Formula & Symmetry & System & Functional & Remark & Result \\
\hline
Nb2O5 & P-1 & at 8 GPa & r2SCAN+D3(BJ) & - & hole eff. mass (directional harmonic avg.) 1.087 m_0 \\
triclinic C$_{14}$H$_{6}$Br$_{2}$O$_{2}$ & P-1 & at 6 GPa & HSE06+D3(BJ) & doubtful & hole eff. mass (directional harmonic avg.) 3.855 m_0 \\
rhombohedral AgCa$_{2}$Cl$_{6}$Li & R3 & at 1.5 GPa & r2SCAN meta-GGA & doubtful & hole eff. mass (directional harmonic avg.) 3.975 m_0 \\
Mg3As2O8 & Cmce & - & MS-PBEl & - & hole eff. mass (directional harmonic avg.) 2.585 m_0 \\
orthorhombic O$_{4}$PtSe & Cmcm & at 5 GPa & r2SCAN+rVV10 & - & hole eff. mass (directional harmonic avg.) 2.021 m_0 \\
CsRbK2Cl4 & P2/m & - & WC & doubtful & hole eff. mass (directional harmonic avg.) 1.792 m_0 \\
rhombohedral H$_{12}$N$_{3}$OPSn$_{6}$ & R3m & - & r2SCAN+D3(BJ) & doubtful & hole eff. mass (directional harmonic avg.) 6.343 m_0 \\
hexagonal AsCsNaRb & P6$_{3}$mc & - & DFT (PBEsol) & doubtful: the gap is so narrow that the bands may be inverted & hole eff. mass (directional harmonic avg.) 2.820 m_0 \\
Pb2Cd2SSe3 & Cm & at 3 GPa & GLLB-SC & - & hole eff. mass (directional harmonic avg.) 0.505 m_0 \\
RbKHgTe & F-43m & - & DFT (PBEsol) & - & hole eff. mass (directional harmonic avg.) 0.550 m_0; arithmetic mean of the Voigt and Reuss shear moduli 9.59 GPa; E$_{Hill}$ 24.12 GPa; C11 25.37 GPa; C12 12.11 GPa \\
triclinic C$_{18}$H$_{14}$O$_{2}$Se$_{2}$ & P-1 & -0.75% biaxial strain in the (010) plane & HSE06+D3(BJ) & doubtful & hole eff. mass (directional harmonic avg.) 1.310 m_0 \\
Cd5ZnSTe5 & Pmm2 & - & TASK & - & hole eff. mass (directional harmonic avg.) 0.308 m_0 \\
chalcopyrite cadmium silicon diarsenide & I-42d & -2% uniaxial strain along [001] & DFT (PBEsol) & - & hole eff. mass (directional harmonic avg.) 0.103 m_0; energy difference ΔE with respect to the unstrained lattice 1.445 meV per atom; σ$_{uniaxial}$ (tensile > 0) -0.924 GPa \\
CClN & Imm2 & - & r2SCAN+D3(BJ) & - & hole eff. mass (directional harmonic avg.) 1.560 m_0 \\
rhombohedral CaCoLa$_{2}$O$_{12}$SrTe$_{2}$ & R3 & - & r2SCAN meta-GGA & doubtful & hole eff. mass (directional harmonic avg.) 8.464 m_0 \\
monoclinic C$_{5}$H$_{4}$F$_{2}$OS$_{2}$ & C2/c & - & HSE06+D3(BJ) & doubtful & hole eff. mass (directional harmonic avg.) 3.765 m_0 \\